First-principles data

MACE-MPA-0 (machine-learned potential) gives NbTi2O6 (P-31m) a G<sub>Hill</sub> of 84.00 GPa, an E<sub>VRH</sub> of 220.3 GPa, a c<sub>11</sub> of 313.7 GPa, a c<sub>12</sub> of 147.2 GPa, a c<sub>13</sub> of 142.0 GPa and a c<sub>33</sub> of 267.2 GPa. MACE-MPA-0 (machine-learned potential) gives Cu<sub>9</sub>In<sub>2</sub>Ge (P4/mmm, tetragonal) a G<sub>Hill</sub> of 37.82 GPa, an E<sub>VRH</sub> of 102.2 GPa, a c<sub>11</sub> of 146.4 GPa, a c<sub>12</sub> of 98.20 GPa, a c<sub>13</sub> of 98.21 GPa and a c<sub>33</sub> of 143.5 GPa. PET-OMat-S (machine-learned potential) gives InGa<sub>5</sub>P<sub>3</sub>Sb<sub>3</sub> (P3m1, trigonal) a G<sub>Hill</sub> of 27.88 GPa, an E<sub>VRH</sub> of 70.68 GPa, a c<sub>11</sub> of 87.69 GPa, a c<sub>12</sub> of 31.14 GPa, a c<sub>13</sub> of 27.61 GPa and a c<sub>33</sub> of 109.8 GPa. PET-MAD-S 1.6 (machine-learned potential) predicts that Pt<sub>2</sub>Zn<sub>4</sub>GaSi (P-6, hexagonal) has a G<sub>Hill</sub> of 47.72 GPa, an E<sub>VRH</sub> of 127.0 GPa, a largest normal-mode wavenumber at the simulation cell's Brillouin-zone center of 379.3 cm^-1, an energy relative to the P-6m2 ordering of -13.80 meV/atom, a ν<sub>H</sub> of 0.331 and a polycrystalline longitudinal elastic wave velocity v<sub>l</sub> of 4.310 km s⁻¹. MACE-MPA-0 (machine-learned potential) gives Co<sub>5</sub>Al<sub>4</sub>Ge (P4/mmm, tetragonal) a G<sub>Hill</sub> of 101.2 GPa, an E<sub>VRH</sub> of 258.2 GPa, a c<sub>11</sub> of 289.4 GPa, a c<sub>12</sub> of 147.7 GPa, a c<sub>13</sub> of 140.1 GPa and a c<sub>33</sub> of 296.0 GPa. PBEsol+D3(BJ) predicts that As2Se3 (P-3m1) has a G<sub>Hill</sub> of 28.06 GPa, an E<sub>VRH</sub> of 73.00 GPa, a c<sub>11</sub> of 120.0 GPa, a c<sub>12</sub> of 42.34 GPa and a c<sub>13</sub> of 36.34 GPa. In the lab, As2Se3 (amorphous) shows a shear modulus of 7 GPa. In the lab, As2Se3 (amorphous, glass) shows a Young's modulus of 18.3 GPa. GGA-PBEsol gives MgSn2CdTe4 (P2/m) a G<sub>Hill</sub> of 22.38 GPa, an E<sub>VRH</sub> of 58.30 GPa, a ν<sub>H</sub> of 0.302, a polycrystalline longitudinal elastic wave velocity v<sub>l</sub> of 3.528 km s⁻¹, an isotropic aggregate V<sub>S</sub> of 1.877 km s⁻¹ and a Debye temperature from elastic wave velocities of 203.5 K. MACE-MPA-0 (machine-learned potential) gives YGa (Cmcm, orthorhombic) a G<sub>Hill</sub> of 35.78 GPa, an E<sub>VRH</sub> of 88.51 GPa, a ν<sub>H</sub> of 0.237, a polycrystalline longitudinal elastic wave velocity v<sub>l</sub> of 4.357 km s⁻¹, an isotropic aggregate V<sub>S</sub> of 2.558 km s⁻¹ and a Debye temperature from elastic wave velocities of 292.3 K. EAM (force field) predicts that Fe<sub>2</sub>Pt<sub>7</sub> (P-62m, hexagonal) has a G<sub>Hill</sub> of 38.21 GPa, an E<sub>VRH</sub> of 108.4 GPa, a c<sub>11</sub> of 276.0 GPa, a c<sub>12</sub> of 188.0 GPa, a c<sub>13</sub> of 177.4 GPa and a c<sub>33</sub> of 369.2 GPa. PET-MAD-S 1.6+D3(BJ) (machine-learned potential) gives C<sub>6</sub>Al<sub>2</sub>Cl<sub>10</sub>N<sub>2</sub>Se<sub>4</sub> (P-1, triclinic) a G<sub>Hill</sub> of 4.17 GPa, an E<sub>VRH</sub> of 11.22 GPa and a ν<sub>H</sub> of 0.345. GGA-PBEsol gives Rb2Pb2PAs (P3m1) a G<sub>Hill</sub> of 13.65 GPa, an E<sub>VRH</sub> of 34.32 GPa, a c<sub>11</sub> of 46.26 GPa, a c<sub>12</sub> of 16.48 GPa and a c<sub>13</sub> of 14.23 GPa. DFT-LDA predicts that 1T-Sc2CCl2 (P-3m1) has a G<sub>Hill</sub> of 29.46 GPa, an E<sub>VRH</sub> of 74.17 GPa, a c<sub>11</sub> of 189.3 GPa, a c<sub>12</sub> of 45.47 GPa and a c<sub>13</sub> of 12.52 GPa. PET-OMAD-S (machine-learned potential) gives Ag<sub>2</sub>CaBr<sub>4</sub> (C2/m, monoclinic) a G<sub>Hill</sub> of 6.28 GPa, an E<sub>VRH</sub> of 17.17 GPa, a ν<sub>H</sub> of 0.367, a polycrystalline longitudinal elastic wave velocity v<sub>l</sub> of 2.515 km s⁻¹, an isotropic aggregate V<sub>S</sub> of 1.151 km s⁻¹ and a Debye temperature from elastic wave velocities of 126.0 K. PET-OMat-S (machine-learned potential) gives Ba<sub>2</sub>AlGeP (P2<sub>1</sub>/m, monoclinic) (on the lattice of Ba2AlSnP) a G<sub>Hill</sub> of 10.14 GPa, an E<sub>VRH</sub> of 25.95 GPa, a ν<sub>H</sub> of 0.280, a polycrystalline longitudinal elastic wave velocity v<sub>l</sub> of 2.969 km s⁻¹, an isotropic aggregate V<sub>S</sub> of 1.641 km s⁻¹ and a Debye temperature from elastic wave velocities of 165.2 K. PET-OMat-S (machine-learned potential) predicts that Ga2Al2NP3 (Cm) has a G<sub>Hill</sub> of 54.07 GPa, an E<sub>VRH</sub> of 135.4 GPa, a ν<sub>H</sub> of 0.252, a Vickers hardness predicted by an empirical model of 8.164 GPa, a polycrystalline longitudinal elastic wave velocity v<sub>l</sub> of 6.840 km s⁻¹ and an isotropic aggregate V<sub>S</sub> of 3.938 km s⁻¹. PET-MAD-S 1.6 (machine-learned potential) gives Ta<sub>4</sub>B<sub>3</sub>P (R-3m, rhombohedral) a G<sub>Hill</sub> of 143.6 GPa, an E<sub>VRH</sub> of 353.6 GPa, a c<sub>11</sub> of 406.9 GPa, a c<sub>12</sub> of 108.7 GPa, a c<sub>13</sub> of 148.9 GPa and a c<sub>33</sub> of 348.4 GPa. SevenNet-l3i5 (machine-learned potential) gives BaAl<sub>2</sub>Hf<sub>2</sub>O<sub>8</sub> (P-3, trigonal) a G<sub>Hill</sub> of 24.58 GPa, an E<sub>VRH</sub> of 65.22 GPa, a c<sub>11</sub> of 108.3 GPa, a c<sub>12</sub> of 50.56 GPa, a c<sub>13</sub> of 41.83 GPa and a c<sub>33</sub> of 85.72 GPa. PET-MAD-S 1.6 (machine-learned potential) gives Cu<sub>3</sub>SbTe<sub>4</sub> (C2/m, monoclinic) a G<sub>Hill</sub> of 19.20 GPa, an E<sub>VRH</sub> of 51.05 GPa, a ν<sub>H</sub> of 0.330, a polycrystalline longitudinal elastic wave velocity v<sub>l</sub> of 3.259 km s⁻¹, an isotropic aggregate V<sub>S</sub> of 1.643 km s⁻¹ and a Debye temperature from elastic wave velocities of 190.1 K. SevenNet-l3i5 (machine-learned potential) gives DyIrInGa4 (P4/mmm) a G<sub>Hill</sub> of 26.15 GPa, an E<sub>VRH</sub> of 71.93 GPa, a c<sub>11</sub> of 145.8 GPa, a c<sub>12</sub> of 57.84 GPa, a c<sub>13</sub> of 80.34 GPa and a c<sub>33</sub> of 138.7 GPa. MEAM (force field) gives CoCu (Amm2, orthorhombic) a G<sub>Hill</sub> of 65.70 GPa, an E<sub>VRH</sub> of 175.5 GPa, a ν<sub>H</sub> of 0.336, a polycrystalline longitudinal elastic wave velocity v<sub>l</sub> of 5.491 km s⁻¹, an isotropic aggregate V<sub>S</sub> of 2.731 km s⁻¹ and a Debye temperature from elastic wave velocities of 403.7 K. EAM (force field) gives Co<sub>2</sub>Cu (P2/m, monoclinic) a G<sub>Hill</sub> of 62.04 GPa, an E<sub>VRH</sub> of 165.0 GPa, a ν<sub>H</sub> of 0.330, a polycrystalline longitudinal elastic wave velocity v<sub>l</sub> of 5.250 km s⁻¹, an isotropic aggregate V<sub>S</sub> of 2.647 km s⁻¹ and a Debye temperature from elastic wave velocities of 393.3 K. PET-MAD-S 1.6 (machine-learned potential) gives IrNTe (P2<sub>1</sub>/c, monoclinic) a G<sub>Hill</sub> of 101.1 GPa, an E<sub>VRH</sub> of 255.1 GPa, a ν<sub>H</sub> of 0.261, a polycrystalline longitudinal elastic wave velocity v<sub>l</sub> of 5.152 km s⁻¹, an isotropic aggregate V<sub>S</sub> of 2.929 km s⁻¹ and a Debye temperature from elastic wave velocities of 387.4 K. MACE-MPA-0 (machine-learned potential) gives Co<sub>2</sub>AgAl (P4/mmm, tetragonal) a G<sub>Hill</sub> of 55.17 GPa, an E<sub>VRH</sub> of 145.8 GPa, a c<sub>11</sub> of 178.4 GPa, a c<sub>12</sub> of 109.1 GPa, a c<sub>13</sub> of 124.7 GPa and a c<sub>33</sub> of 152.2 GPa. PET-OMAD-S (machine-learned potential) gives Hf4Pt2In5 (P2/m) a G<sub>Hill</sub> of 47.18 GPa, an E<sub>VRH</sub> of 121.8 GPa, a ν<sub>H</sub> of 0.291, a polycrystalline longitudinal elastic wave velocity v<sub>l</sub> of 3.602 km s⁻¹, an isotropic aggregate V<sub>S</sub> of 1.954 km s⁻¹ and a Debye temperature from elastic wave velocities of 237.2 K. vdW-DF2 predicts that Mg<sub>3</sub>ZnSTeSe<sub>2</sub> (Amm2, orthorhombic) (on the lattice of Cd3ZnSTeSe2) has a G<sub>Hill</sub> of 12.93 GPa, an E<sub>VRH</sub> of 33.05 GPa, a ν<sub>H</sub> of 0.279, a polycrystalline longitudinal elastic wave velocity v<sub>l</sub> of 3.726 km s⁻¹ and an isotropic aggregate V<sub>S</sub> of 2.065 km s⁻¹. SevenNet-0 (machine-learned potential) predicts that LaMg5Ga2 (Immm) has a G<sub>Hill</sub> of 15.79 GPa, an E<sub>VRH</sub> of 41.89 GPa, a ν<sub>H</sub> of 0.327, a polycrystalline longitudinal elastic wave velocity v<sub>l</sub> of 4.151 km s⁻¹, an isotropic aggregate V<sub>S</sub> of 2.107 km s⁻¹ and a Debye temperature from elastic wave velocities of 246.0 K. SevenNet-l3i5 (machine-learned potential) gives Mo<sub>6</sub>C<sub>5</sub> (C2/m, monoclinic) (on the lattice of Nb6C5) a G<sub>Hill</sub> of 47.07 GPa, an E<sub>VRH</sub> of 126.8 GPa, a ν<sub>H</sub> of 0.347, a polycrystalline longitudinal elastic wave velocity v<sub>l</sub> of 5.096 km s⁻¹, an isotropic aggregate V<sub>S</sub> of 2.469 km s⁻¹ and a Debye temperature from elastic wave velocities of 356.6 K. DFT-LDA gives RhTeBr (P3m1, trigonal) a G<sub>Hill</sub> of 17.41 GPa, an E<sub>VRH</sub> of 44.95 GPa, a c<sub>11</sub> of 103.9 GPa, a c<sub>12</sub> of 38.89 GPa and a c<sub>13</sub> of 23.25 GPa. PET-OMat-S+D3(BJ) (machine-learned potential) predicts that BaFeTeO<sub>6</sub> (P312, trigonal) has a G<sub>Hill</sub> of 16.48 GPa, an E<sub>VRH</sub> of 46.59 GPa, a c<sub>11</sub> of 150.2 GPa, a c<sub>12</sub> of 112.3 GPa, a c<sub>13</sub> of 54.08 GPa and a c<sub>33</sub> of 106.6 GPa. r²SCAN gives MnSe (P6<sub>3</sub>/mmc, hexagonal) (remark: not the ground state; doubtful: it relaxed to a cell whose proportions differ from the given one's by over 8%) a G<sub>Hill</sub> of 29.61 GPa, an E<sub>VRH</sub> of 78.31 GPa, a c<sub>11</sub> of 115.6 GPa, a c<sub>12</sub> of 55.86 GPa, a c<sub>13</sub> of 45.15 GPa and a c<sub>33</sub> of 137.7 GPa. PET-MAD-S 1.6 (machine-learned potential) predicts that Ti<sub>4</sub>InGaC<sub>2</sub> (R-3m, rhombohedral) has a G<sub>Hill</sub> of 95.86 GPa, an E<sub>VRH</sub> of 232.1 GPa, a c<sub>11</sub> of 277.3 GPa, a c<sub>12</sub> of 73.66 GPa, a c<sub>13</sub> of 60.59 GPa and a c<sub>33</sub> of 259.1 GPa. PET-OMat-S (machine-learned potential) predicts that ZnAg<sub>2</sub>SiTe<sub>3</sub>S (P1, triclinic) has a G<sub>Hill</sub> of 16.77 GPa, an E<sub>VRH</sub> of 44.58 GPa, a ν<sub>H</sub> of 0.329, a polycrystalline longitudinal elastic wave velocity v<sub>l</sub> of 3.507 km s⁻¹, an isotropic aggregate V<sub>S</sub> of 1.771 km s⁻¹ and a Debye temperature from elastic wave velocities of 194.4 K.